Calculated properties

Within PBEsol on rescaled r²SCAN geometries, sulfur trapped by the aluminum vacancy in ScAl in Pm-3m (S adjacent to 1 Al and 4 Sc) (remark: not checked against measurements) is found to have a binding energy of interstitial S to the vacancy (positive if they attract, without zero-point energy) of 1.55 eV and a binding energy of interstitial S to the vacancy (positive if they attract, with zero-point energy from r2SCAN) of 1.56 eV. Sulfur trapped by the nitrogen vacancy in MoN in Pnma (S adjacent to 6 Mo and 6 N) was studied in RPBE on rescaled r²SCAN geometries (remark: not checked against measurements; the small cell strains the interstitial, raising its energy), where its binding energy of interstitial S to the vacancy (positive if they attract, without zero-point energy) equals 3.75 eV and its binding energy of interstitial S to the vacancy (positive if they attract, with zero-point energy from r2SCAN) equals 3.75 eV.